Calculated properties

Compound, Case, Functional, Remark, Summed spin population Σρ(Mg) [electrons], Summed spin population Σρ(O) [electrons], Summed spin population Σρ(Sn) [electrons], Summed spin population Σρ(Zn) [electrons]
ZnO, "pair made of magnesium at the zinc position and tin at the zinc position, charge +1, spin 1/2, about Cs symmetry", DD-PBE0 on HSE06 geometries, probably depends on the cell's size, 0.01, 0.58, 0.18, 0.23